DFT results

Formula, Space group, Theory, Remark, ΔH_mix relative to Mo2STe3 (Pm) and Mo2SSe3 (Pm) [meV per atom]
monoclinic ordered MoS0.5Te0.5Se, Pm, revTPSS, doubtful: it includes the strain energy of another functional's geometry, -11.73